First-principles data

Fe6Co4NiPt in #12 | rVV10 (remark: doubtful: it includes the strain energy of another functional's geometry) | energy of formation 0.02 eV/atom
TaTiHf4Si4 in #83 | SCAN+rVV10 | energy of formation -0.80 eV/atom
K2MgGeTe4 in #121 | TM | energy of formation -0.76 eV/atom
GdKO2 in R-3m | GGA-PBEsol | energy of formation -2.52 eV/atom